Computed values

Task: estimate the r2SCAN+rVV10 result for SrZrCl₆ (R3̄, rhombohedral).
Answer: mean Bader atomic volume of strontium 19.2 Å3, mean Bader atomic volume of zirconium 11.6 Å3 and mean Bader atomic volume of chlorine 32.1 Å3

Task: estimate the r2SCAN result for Sr3PtAg (Cmmm).
Answer: mean Bader atomic volume of strontium 25.1 Å3, mean Bader atomic volume of platinum 48.0 Å3 and mean Bader atomic volume of silver 54.6 Å3

Task: estimate the r2SCAN+rVV10 result for Rb₂HgZrCl₆ (R3̄, rhombohedral).
Answer: mean Bader atomic volume of rubidium 29.7 Å3, mean Bader atomic volume of mercury 40.1 Å3, mean Bader atomic volume of zirconium 11.6 Å3 and mean Bader atomic volume of chlorine 32.9 Å3

Task: estimate the r2SCAN result for orthorhombic CaTiO₃.
Answer: mean Bader atomic volume of calcium 11.3 Å3, mean Bader atomic volume of titanium 6.7 Å3 and mean Bader atomic volume of oxygen 12.6 Å3

Q: What does r2SCAN+U give for K2CuCoCl6 (P-1)?
A: The mean Bader atomic volume of potassium is 21.0 Å3, the mean Bader atomic volume of copper is 11.3 Å3, the mean Bader atomic volume of cobalt is 10.6 Å3 and the mean Bader atomic volume of chlorine is 28.2 Å3.

Task: estimate the r2SCAN+rVV10 result for Na2BaZnSb2 (Pmc21).
Answer: mean Bader atomic volume of sodium 11.3 Å3, mean Bader atomic volume of barium 28.4 Å3, mean Bader atomic volume of zinc 20.9 Å3 and mean Bader atomic volume of antimony 52.2 Å3

Task: estimate the r2SCAN+rVV10 result for Ba₂PtAuN (P4/mmm, tetragonal).
Answer: mean Bader atomic volume of barium 25.5 Å3, mean Bader atomic volume of platinum 26.6 Å3, mean Bader atomic volume of gold 34.6 Å3 and mean Bader atomic volume of nitrogen 12.3 Å3

Q: What does r2SCAN give for AmBO₃ (Pnma, orthorhombic)?
A: The mean Bader atomic volume of americium is 17.1 Å3, the mean Bader atomic volume of boron is 1.5 Å3 and the mean Bader atomic volume of oxygen is 13.2 Å3.

Q: What does r2SCAN give for 3R-Pr₅Ni₁₉?
A: The mean Bader atomic volume of praseodymium is 18.3 Å3 and the mean Bader atomic volume of nickel is 13.4 Å3.

Q: What does r2SCAN give for Ca₂Mg₃Au₉ (C222, orthorhombic)?
A: The mean Bader atomic volume of calcium is 13.3 Å3, the mean Bader atomic volume of magnesium is 5.9 Å3 and the mean Bader atomic volume of gold is 25.3 Å3.

Task: estimate the r2SCAN+rVV10 result for Zn₂(O₂)F₄ (Cm, monoclinic).
Answer: mean Bader atomic volume of zinc 8.8 Å3, mean Bader atomic volume of oxygen 15.0 Å3 and mean Bader atomic volume of fluorine 13.3 Å3

Task: estimate the r2SCAN result for Au4SnGe2 (C2/m).
Answer: mean Bader atomic volume of gold 22.5 Å3, mean Bader atomic volume of tin 20.7 Å3 and mean Bader atomic volume of germanium 17.2 Å3

Task: estimate the r2SCAN+rVV10 result for LiBi₂Cl₇ (P1̄, triclinic).
Answer: mean Bader atomic volume of lithium 4.2 Å3, mean Bader atomic volume of bismuth 20.3 Å3 and mean Bader atomic volume of chlorine 31.9 Å3

Task: estimate the r2SCAN result for Pd₆PtCu (P4/mmm, tetragonal).
Answer: mean Bader atomic volume of palladium 14.8 Å3, mean Bader atomic volume of platinum 16.8 Å3 and mean Bader atomic volume of copper 11.2 Å3

Q: What does r2SCAN give for CaMgPtGa (C2/m, monoclinic)?
A: The mean Bader atomic volume of calcium is 14.5 Å3, the mean Bader atomic volume of magnesium is 12.2 Å3, the mean Bader atomic volume of platinum is 37.3 Å3 and the mean Bader atomic volume of gallium is 20.0 Å3.

Task: estimate the r2SCAN result for Cu2PSe4 (I-42m).
Answer: mean Bader atomic volume of copper 14.7 Å3, mean Bader atomic volume of phosphorus 15.4 Å3 and mean Bader atomic volume of selenium 28.2 Å3

Q: What does r2SCAN give for BaCa2Ge3O9 (P-1)?
A: The mean Bader atomic volume of barium is 24.4 Å3, the mean Bader atomic volume of calcium is 12.1 Å3, the mean Bader atomic volume of germanium is 8.0 Å3 and the mean Bader atomic volume of oxygen is 15.8 Å3.

Task: estimate the r2SCAN result for Cu₆AuGe (P6̄m2, hexagonal).
Answer: mean Bader atomic volume of copper 11.4 Å3, mean Bader atomic volume of gold 18.0 Å3 and mean Bader atomic volume of germanium 15.4 Å3

Q: What does r2SCAN give for SrAs2O6 (P63/mcm)?
A: The mean Bader atomic volume of strontium is 17.6 Å3, the mean Bader atomic volume of arsenic is 5.9 Å3 and the mean Bader atomic volume of oxygen is 13.8 Å3.

Task: estimate the r2SCAN+rVV10 result for Re₂O₄Cl₅ (P1̄, triclinic).
Answer: mean Bader atomic volume of rhenium 11.9 Å3, mean Bader atomic volume of oxygen 16.4 Å3 and mean Bader atomic volume of chlorine 28.7 Å3

Q: What does r2SCAN give for Ru₂PdPt₉ (P4/mmm, tetragonal)?
A: The mean Bader atomic volume of ruthenium is 13.1 Å3, the mean Bader atomic volume of palladium is 13.7 Å3 and the mean Bader atomic volume of platinum is 15.7 Å3.

Q: What does r2SCAN give for Y₂Pt₄InAl (P3̄m1, trigonal)?
A: The mean Bader atomic volume of yttrium is 14.3 Å3, the mean Bader atomic volume of platinum is 25.3 Å3, the mean Bader atomic volume of indium is 17.2 Å3 and the mean Bader atomic volume of aluminum is 8.5 Å3.

Q: What does r2SCAN give for Ni6In2C (P4/mmm)?
A: The mean Bader atomic volume of nickel is 11.6 Å3, the mean Bader atomic volume of indium is 14.9 Å3 and the mean Bader atomic volume of carbon is 8.0 Å3.

Q: What does r2SCAN give for NaBe₂InF₈ (C2/m, monoclinic)?
A: The mean Bader atomic volume of sodium is 9.1 Å3, the mean Bader atomic volume of beryllium is 1.3 Å3, the mean Bader atomic volume of indium is 11.0 Å3 and the mean Bader atomic volume of fluorine is 16.0 Å3.

Q: What does r2SCAN give for BaCa₆Mg₂ (P4/mmm, tetragonal)?
A: The mean Bader atomic volume of barium is 38.6 Å3, the mean Bader atomic volume of calcium is 36.1 Å3 and the mean Bader atomic volume of magnesium is 63.5 Å3.

Task: estimate the r2SCAN result for Sr₂GeO₄ (I4/mmm, tetragonal).
Answer: mean Bader atomic volume of strontium 16.0 Å3, mean Bader atomic volume of germanium 6.1 Å3 and mean Bader atomic volume of oxygen 13.2 Å3

Task: estimate the r2SCAN result for Sr₆ZrO₈ (Fm3̄m, cubic).
Answer: mean Bader atomic volume of strontium 17.5 Å3, mean Bader atomic volume of zirconium 10.3 Å3 and mean Bader atomic volume of oxygen 17.8 Å3

Q: What does r2SCAN give for Ag2AuSn2 (P-1)?
A: The mean Bader atomic volume of silver is 19.5 Å3, the mean Bader atomic volume of gold is 23.9 Å3 and the mean Bader atomic volume of tin is 23.8 Å3.

Q: What does r2SCAN give for Ti₂Mn₂Sn (Cmmm, orthorhombic)?
A: The mean Bader atomic volume of titanium is 12.5 Å3, the mean Bader atomic volume of manganese is 16.8 Å3 and the mean Bader atomic volume of tin is 27.7 Å3.

Task: estimate the r2SCAN result for YGa₂Al₂ (I4/mmm, tetragonal).
Answer: mean Bader atomic volume of yttrium 17.1 Å3, mean Bader atomic volume of gallium 27.3 Å3 and mean Bader atomic volume of aluminum 11.3 Å3

Task: estimate the r2SCAN+rVV10 result for UZr2Se6 (P-31m).
Answer: mean Bader atomic volume of uranium 20.3 Å3, mean Bader atomic volume of zirconium 13.5 Å3 and mean Bader atomic volume of selenium 33.1 Å3

Task: estimate the r2SCAN result for Y₃RhPt₂Zn₃ (P6̄2m, hexagonal).
Answer: mean Bader atomic volume of yttrium 14.9 Å3, mean Bader atomic volume of rhodium 22.7 Å3, mean Bader atomic volume of platinum 28.2 Å3 and mean Bader atomic volume of zinc 16.6 Å3